Computed values

[r2SCAN+rVV10] Bi2SrLi2Na2 [R-3m]: me* (∥ ab) = 0.12 m₀, electron mass parallel to the c-axis = 0.080 m₀
[r2SCAN+rVV10] C12H12CaN2O8 [P2_1/c]: electron m* at 21° relative to [101] = 2.5 m₀, electron m* at 14° relative to [10−1] = 4.0 m₀, electron effective mass along b = 8.5 m₀